{"compound": "Si–N scission by HF(aq) at Si(OH)2-NH in cyclo-Si(OH)2NH(SiH2NH)2 (Si3N4 cluster model)", "system": "3 additional explicit water molecules, 1 M etchant, associative mechanism", "method": "ωB97M-V/C-PCM//B3LYP-D4", "remark": "this method missed its lab check", "Gibbs free energy of the reactant complex relative to the separated reactants at 25 °C [kJ/mol]": 27.8, "Gibbs free energy of the first transition state (Si-F bond formation) relative to the separated reactants at 25 °C [kJ/mol]": 44.8, "relative Gibbs energy of the intermediate adduct (25 °C, separated reactants taken as zero) [kJ/mol]": -1.9, "Gibbs energy of the Si–N cleavage transition state (TS2) at 25 °C measured from the reactants at infinite separation [kJ/mol]": -6.5, "ΔG of the product complex vs. separated reactants (25 °C) [kJ/mol]": -48.0}
{"compound": "GaSb (gallium antimonide)", "space_group": "No. 216", "system": "Sn substituting for Ga at the (111) coherent twin boundary, twinned by rotation, not reflection, net charge +1", "method": "PBEsol on r2SCAN geometries", "remark": "not checked against measurements", "dopant segregation energy at the site closest to the fault plane, taken from the side of the polar fault with the lower dopant energy, negative values meaning segregation is favored [eV]": -0.034}
{"compound": "stack of MoS2, WS2 and WS2 (bottom to top) in AbA CaC BcB stacking", "system": "bottom-up stacking notation, uppercase anions, strained into a commensurate 1×1 cell", "method": "HSE06 on r2SCAN+rVV10 geometries", "remark": "not checked against measurements", "wavefunction weight on layer 2 from the bottom at the conduction band edge E_c [%]": 0.00, "wavefunction weight on layer 3 from the bottom at the conduction band edge E_c [%]": 0.00}
{"compound": "gaseous MoSCl", "system": "name: chlorosulfidomolybdenum", "method": "B2GP-PLYP-D3(BJ)//ωB97X-D3(BJ)", "remark": "not checked against measurements; spin-contaminated", "vertical IE [eV]": 8.63, "adiabatic ionization energy [eV]": 8.21, "first VDE of the corresponding monoanion [eV]": 2.22}
{"compound": "B-doped wurtzite GaN with B on 8.33% of cation sites", "system": "(0001) film, biaxial strain ε = -3%, one quasi-random cation arrangement in a Ga44B4N48 cell", "method": "r²SCAN", "remark": "not checked against measurements", "longitudinal sound velocity v_33^D [km s⁻¹]": 8.48}
{"compound": "AlSb (aluminum antimonide)", "space_group": "No. 216", "system": "coherent twin interface on the (111) plane, rotation twin, with 10×10²⁰ conduction electrons per cubic centimetre", "method": "PBEsol on r2SCAN geometries", "remark": "not checked against measurements", "fault energy per unit area [mJ/m²]": 6.4}
{"compound": "gas-phase reaction In(NHMe)3 → InH(NHMe)2 + HN=CH2", "method": "transition-state theory on ωB97M(2)//PBE0-D3(BJ)", "remark": "not checked against measurements", "log10 of the high-pressure-limit unimolecular rate constant k∞ in s⁻¹ at 200 °C": -6.1, "log10 of the high-pressure-limit unimolecular rate constant k∞ in s⁻¹ at 300 °C": -2.7, "log10 of the high-pressure-limit unimolecular rate constant k∞ in s⁻¹ at 400 °C": -0.3}
{"compound": "the aqueous cleavage of the Si-H bond of SiF3-H by HF2⁻", "system": "3 further explicit waters, etchant at 1 mol/L, an alternative to the lowest path found, associative path", "method": "ωB97M-V/SMD//B3LYP-D4", "remark": "this method missed its lab check; rough, as a constrained structure stands in for a saddle", "largest free energy barrier at 25 °C measured from the reactants or any preceding minimum [kJ/mol]": 29.6}
{"compound": "step in which adsorbed AlH(CH3)2 and adsorbed ScBr3 react to give adsorbed AlH(CH3)2Br and adsorbed ScBr2 on Al/Sc-terminated Al3Sc(111)", "method": "RPBE//rev-vdW-DF2", "remark": "this method puts whole depositions too far uphill", "ΔE_rxn (species adsorbed separately) [eV]": 0.76}
{"compound": "bare monoclinic HfO2(001)", "system": "etch step *Hf + *OH + HF(g) → *Hf-F + H2O(g) (HF turning OH into H2O; once the site has reacted with 1 HF), 1.06 nm² cell", "method": "rev-vdW-DF2//r2SCAN+rVV10", "remark": "not checked against measurements; the surface is metastable, as it has a lower form", "ΔE_ads before reaction (negative if bound) [eV]": -0.68, "ΔE (separated reactants → separated products) [eV]": 1.01, "ΔE (separated reactants → separated products, best site) [eV]": -0.09, "ΔE_rxn (separated reactants → adsorbed products, before desorption) [eV]": -0.69}
{"compound": "reaction SF2Br(g) + e⁻ → SFBr⁺(g) + F(g) + 2e⁻", "method": "PBE0-D3(BJ)//ωB97X-D3(BJ)", "remark": "not checked against measurements", "E_th (thermochemical, 0 K) [eV]": 11.56}
{"compound": "non-crystalline In2O3", "system": "O atom (bonded to 4 In at 2.18 to 2.22 Å), defect-free quenched configuration #1", "method": "r2SCAN with semicore states", "remark": "such values missed their lab check; a learned potential made the glass; the sign means little, as η is near 1", "¹⁷O quadrupolar coupling constant C_Q [MHz]": -1.74}